compound, space group, method, optical anisotropy Δn, refractive index
SrZn2As2, "P-3m1, #164", "r²SCAN, of the electrons alone, at long wavelengths", 0.170, 3.275